With transition-state theory on RPBE with r2SCAN+rVV10's prefactor, we obtain for an adsorbed Sb monomer at a type-B step (triangular microfacet) on Au(111) (remark: the same calculation in r2SCAN+rVV10 missed its lab check on barriers; only a scale, as the barrier is under 3 kT) a rate per path of hopping on the terrace (250 °C) of 2.2e+11 s⁻¹ and a rate per path of hopping on the terrace (400 °C) of 3.7e+11 s⁻¹.

With transition-state theory on PBEsol with r2SCAN+rVV10's prefactor, we obtain for an isolated Sn adatom at the A step of stepped Os(0001) (square microfacet) (remark: the same calculation in r2SCAN+rVV10 missed its lab check on barriers) a rate per path of hopping on the terrace (25 °C) of 1.5e+10 s⁻¹ and a rate per path of hopping on the terrace (100 °C) of 3.7e+10 s⁻¹.

Calculations on an isolated Pt adatom at the A step of stepped Rh(111) (square microfacet) with transition-state theory on RPBE with PBEsol's prefactor (remark: the same calculation in r2SCAN+rVV10 missed its lab check on barriers; only a scale, as the barrier is under 3 kT) yield a rate per path of hopping on the terrace (400 °C) of 7.9e+10 s⁻¹.

With transition-state theory on PBEsol, we obtain for a single Bi adatom at a close-packed step of V(110) (remark: the same calculation in r2SCAN+rVV10 missed its lab check on barriers; the adatom is metastable, as it's lower once it enters or rearranges the surface; only a scale, as the barrier is under 3 kT) a rate per path of hopping on the terrace (100 °C) of 7.4e+10 s⁻¹, a rate per path of hopping on the terrace (250 °C) of 1.5e+11 s⁻¹ and a rate per path of hopping on the terrace (400 °C) of 2.3e+11 s⁻¹.